DFT results

PBE0-D3(BJ)//ωB97X-D3(BJ) predicts that the gas-phase dissociative electron attachment e⁻ + NiH(iPr-amd) → Ni(iPr-amd)⁻ (rearranged) + H (iPr-amd: N,N'-diisopropylacetamidinato) (remark: not checked against measurements; lacks the spin-orbit correction) has a thermochemical threshold at 0 K of 2.11 eV.

r²SCAN-D4//ωB97X-D3(BJ) gives the gas-phase ion-pair formation e⁻ + AsMe2(OtBu) → AsMe2⁻ + OtBu⁺ (rearranged) + e⁻ (remark: not checked against measurements) a thermochemical threshold at 0 K of 8.27 eV.